First-principles data

We ran DFT-PBEsol on the close-packed steps (A and B in turn) on the (0001) surface of Co (space group P63/mmc) (unreconstructed, one layer high, from the vicinal (0 1 -1 10) surface with terraces 10.6 Å wide, mean of two alternating steps) (remark: such dipoles came out smaller than the few measured ones) and found that its electric dipole moment of one repeat length of step (positive for work function change ΔΦ < 0) is 0.191 D.
We ran B2GP-PLYP-D3(BJ)//ωB97X-D3(BJ) on the gas-phase dissociative electron attachment e⁻ + BMe2(NiPr2) → BMe2⁻ + NiPr2 (remark: not checked against measurements) and found that its thermodynamic threshold (T = 0 K) is 5.10 eV.
We ran (RPA+rSE)@PBEsol//r2SCAN+rVV10 on the reaction HF(g) → HF(surface, split or whole) on rearranged configuration of clean monoclinic ZrO2(001) after HF adsorption at 2.8 molecules/nm² (1.07 nm² cell) (remark: not checked against measurements; a rebuilt layer, which a real surface needn't reach; rSE may overbind here) and found that its mean energy of reaction for building up this coverage from zero is -2.45 eV.
We ran r2SCAN on r2SCAN+rVV10 geometries on one H2 molecule in a-Hf2Si2O5N2 (remark: not checked against measurements; a learned potential made the glass) and found that its solution energy at the most stable site (relative to the free gas, negative if bound, median of 5 cells) is 0.00 eV.
When the reaction CH3CH(CH3)NH2* → CH3CH(CH3)NH* + H* on Ni/Si-terminated NiSi(010) (axes b < a < c) is calculated with rev-vdW-DF2, the nitrogen-hydrogen distance in the activated complex (bond being broken) is 1.49 Å, the magnitude of the imaginary vibrational wavenumber at the saddle point, slab kept rigid is 1207 1/cm, the Q_ads^TS (Bader, net) is -0.63 e and the ΔZPE‡ (forward) is -0.20 eV.
We ran DFT-r2SCAN on N on the O site (NO) in rhombohedral LaAlO3 (net spin 1 μB at charge +2 and 2 μB at charge +1, in a metastable form at charge +1) (remark: one charge is never the lowest (negative U); a lower electronic state was found) and found that its configuration-coordinate difference ΔQ between the q = +2 and q = +1 equilibrium geometries is 4.32 amu^½ Å and its largest atomic displacement between the +2 and +1 charge states is 0.38 Å.
We ran PBEsol on r2SCAN geometries on Cd on Nb's site in NbN (space group P-6m2) (remark: not checked against measurements; a structure wasn't relaxed in its final electronic state) and found that its solution energy of Cd relative to bulk Cd and bulk Nb is 5.17 eV.
We ran DFT-HSE06 on the W-C pair (WHf–CO) in HfZrO4 (space group Pc) (polar orthorhombic phase, Hf and Zr in alternate (001) planes, charge -1, spin 1/2, on the O site with 1 Hf and 2 Zr at a mean 2.11 Å, about C1 symmetry, nucleus: Zr with 6 O at 2.05 to 2.25 Å and 1 C at 2.22 Å, 3.17 Å from the atom with the most spin) (remark: not checked against measurements) and found that its quadrupole interaction constant eQV_zz/h for zirconium-91 is 31.9 MHz and its EFG asymmetry (Vxx − Vyy)/Vzz is 0.71.
When an In atom (with a share of the trapped electrons; neighbours O at 2.07, 2.24, 2.24 and 2.61 Å; nearest metal Zn at 2.80 Å; 2.66 Å from the defect) at interstitial H (charge -1; as a hydroxyl; nearest metals Zn at 2.5 Å, In at 2.7 Å, Zn at 2.7 Å, Zn at 2.8 Å and In at 3.1 Å) in a-InGaZnO (In:Ga:Zn = 2:1:3) is calculated with r2SCAN ΔSCF (remark: not checked against measurements; a learned potential made the glass; metals trap two of the electrons, and in HSE06 such forms are almost never as stable as charge +1; includes a lasting rearrangement of the glass; without the cell's charged background, about 0.2 eV higher per unit of positive charge), the In 3d BE shift vs. mean In BE of the defect-free film is -0.05 eV.
When an O atom (bonded to Mo) of intact adsorbed MoOCl4 on Ge(100)-p(2×2) (clean, buckled dimers) (coverage 0.78 per nm²) is calculated with r2SCAN on r2SCAN+rVV10 geometries (remark: at best metastable, as a reacted form is lower; less sure, as electrons probably drifted into a level that the hole pulls down), the final-state Bader charge of O, including the core-hole charge is -0.46 e and the core-hole-induced increase in the adsorbate's Bader electron count (overestimates CT) is 0.49.
When the vapor-phase protonolysis of Rh(Me-amd)(CO)2 with CH3SH, releasing N,N'-dimethylacetamidine (HMe-amd) and leaving Rh(CH3S)(CO)2 (HMe-amd: N,N'-dimethylacetamidine, Me-amd: N,N'-dimethylacetamidinate) is calculated with r2SCAN-D4//ωB97X-D3(BJ) (remark: the same calculation in ωB97M-V missed its lab check on transition metals' reaction enthalpies), the enthalpy change from reactants to products at 298 K is 53.3 kJ mol⁻¹.
When the decomposition of surface-bound RhH(CO)4 to surface-bound Rh(CO)4 and H on Rh(111) with 6.0 coadsorbed CO per nm² (1.01 nm² cell) is calculated with rev-vdW-DF2 (remark: the layer rearranges into a higher form than its reference, and a lower one may exist), the rhodium-hydrogen distance in the activated complex (bond being broken) is 2.33 Å, the magnitude of the imaginary vibrational wavenumber at the saddle point, slab kept rigid is 712 1/cm, the Q_ads^TS (Bader, net) is -0.40 e and the ΔZPE‡ (forward) is -0.03 eV.